Calculated properties

| Compound | Space group | Case | Method | Remark | Smallest-magnitude principal value of the ⁶⁹Ga hyperfine tensor [MHz] | Middle principal value of A(⁶⁹Ga) by magnitude [MHz] | Principal value of A(⁶⁹Ga) with the greatest magnitude [MHz] |
|---|---|---|---|---|---|---|---|
| wurtzite gallium nitride | P63mc, No. 186 | As_Ga, charge +1, spin 1/2, about C3v symmetry, nucleus: Ga with 4 N at 1.95 Å, 3.03 Å from the atom with the most spin | DFT-HSE06 | this charge is never the stable one; the isotropic part lacks core polarization | -9.29 | -11.0 | -11.0 |